We ran PBEsol on the (110) face of β-cristobalite silicon(IV) oxide (space group #122) (7.1 Å film) and found that its surface energy is 2.03 J/m2. Measurements on SiO2 (phase not stated) find a mean surface energy of 0.2577 J/m² (powder, filler surface in air, sum of dispersion and polar components, gravimetric wetting measurement). When a neutral hydrogen interstitial defect in NbWS3Se (space group #156) (24-atom cell) is calculated with PBE+D3(BJ), the density of states within about 0.4 eV of the Fermi level is 0.289 states/eV per atom. When a neutral gallium monovacancy in a sheet of ordered In0.5Ga0.5Se (32-atom cell, from the pure elements) is calculated with TPSS (remark: doubtful: it includes the strain energy of another functional's geometry), the defect formation energy is 2.19 eV. When a 2D sheet of germanium monophosphide (space group #12) (1 layer) is calculated with HSE06@PBE, the ionization energy is 5.96 eV. We ran HSE06 on the (11-20) surface of SnSi5 (space group P3m1) (4.0 Å film, hydrogen-capped) and found that its electron affinity is 2.72 eV. When PbSnSSe (space group R3m) is calculated with PBEsol, the shear modulus (Hill average) is 32.18 GPa, the Young's modulus (Hill average) is 81.29 GPa, the elastic constant C11 is 97.81 GPa, the elastic constant C12 is 29.29 GPa, the elastic constant C13 is 44.58 GPa and the elastic constant C33 is 82.57 GPa. When the (100) face of Cd2MgSe3 (space group #119) (10.7 Å film) is calculated with HSE06@PBE, the calculated band gap is 2.46 eV. We ran PBE on the (111) face of AuCu3-type YIn3 (7.9 Å film) (remark: doubtful) and found that its density of states within about 0.2 eV of the Fermi level is 0.621 states/eV per atom. We ran LDA on a neutral tellurium self-interstitial in ordered MoS0.5Te1.5 (space group #156) (24-atom cell) and found that its net spin moment of the cell is 0.000 μB and its largest spin moment on one atom is 0.000 μB. We ran LDA on the (010) face of Pb4SnS5 (space group #71) (8.7 Å film) and found that its surface energy is 0.37 J/m2. We ran rVV10 on C15 SrRh2 and found that its density of states within about 0.4 eV of the Fermi level is 1.218 states/eV per atom. We ran PBE on LaSeBr (space group #62) and found that its energy of formation is -2.00 eV/atom. We ran rev-vdW-DF2 on a 2D sheet of MnFeP2S6 (space group #5) (2 layers) and found that its net moment is 0.80 μB/atom. When tantalum incorporated on the tin sublattice (site 2 of 4) in ordered SnS1.25Se0.75 (space group #156) (25% Ta) is calculated with PBE0 (remark: doubtful: the step to a band edge, which was taken from another method's bands, may not hold here), the calculated gap between filled and empty levels is 0.000 eV. We ran r2SCAN on Zn2Hg2S3Se (space group Pmm2) and found that its elastic Debye temperature is 218.3 K. We ran optB86b-vdW on NbWO4 (space group #119) and found that its density of states within about 0.2 eV of the Fermi level is 0.247 states/eV per atom. When the (110) face of RePtS2Te2 (space group #44) (5.1 Å film) is calculated with PBE (remark: doubtful: it includes the strain energy of another functional's geometry), the surface energy is 0.35 J/m2. We ran PBE on the (11-20) face of trigonal dititanium carbide (space group #166) (6.2 Å film) and found that its mean distance to the nearest neighbour is 2.051 Å, its distance between the film's outermost nuclei is 4.591 Å and its shortest distance between two atoms is 2.008 Å. When a neutral tungsten antisite on the hafnium site (site 2 of 2) in Hf2ZrW3N6 (space group #174) (36-atom cell, from the pure elements) is calculated with PBEsol, the defect formation energy is 4.00 eV. When the (100) face of manganese monoarsenide (space group #62) (5.4 Å film) is calculated with PBE, the work function is 4.55 eV. When vanadium incorporated on the tungsten sublattice (next to 4 Mo and 4 W) in ordered W0.5Mo0.5 (space group #12) (1 in 12) is calculated with PBEsol, the substitution energy is -0.45 eV. We ran HSE03 on GeHfSn2Si2N8 (space group #6) and found that its calculated band gap is 2.41 eV. When the (001) face of diamond-cubic germanium (7.2 Å film, hydrogen-capped) is calculated with HSEsol, the electron affinity is 3.25 eV. We ran PBEsol on the (10-11) face of Fe2Ni (space group #164) (4.0 Å film) and found that its net moment is 2.07 μB/atom.